Computed values

DFT-r2SCAN predicts that Li2As7Te12 (Cm) has a formation energy of -0.12 eV/atom.

DD-r2SCANH with spin-orbit coupling predicts that InAl2Sb3 (P63mc) has an excess of the least direct gap over the band gap by DD-r2SCANH of 0.07 eV.